Task: estimate the DFT-r2SCAN result for Be2 Li1 O4 Y1 (I-4, tetragonal).
Answer: computed Eg^dir 6.06 eV

Task: estimate the DFT-PBE result for ilmenite-type lithium metaarsenate (R-3, rhombohedral).
Answer: computed Eg^dir 3.69 eV

Q: What does r2SCANh give for Sr2CaTeO6 (Fm-3m)?
A: The computed Eg^dir is 5.33 eV, the mass density is 5.23 g/cc and the formation energy ΔEcp relative to the most competing phases is 45 meV/atom.

Task: estimate the DFT-HSE06 result for Hf1 K2 Mg1 S4 (P2/m, monoclinic).
Answer: computed Eg^dir 2.31 eV